DFT results

According to DFT-r2SCAN, an O atom (bonded to 1 In, 1 Ga and 1 Zn; 2.87 Å from the defect) at interstitial H (charge -1; as H on metal; nearest metals Ga at 1.6 Å, In at 2.5 Å, In at 2.5 Å, Zn at 2.6 Å and Ga at 2.6 Å) in InGaZnO4 in a low-density amorphous state at 5.53 g/cm³ (remark: such values missed their lab check; a learned potential made the glass; usually not the lowest form at this charge) has a ¹⁷O quadrupolar coupling constant C_Q of 4.61 MHz and an EFG asymmetry parameter η of 0.86.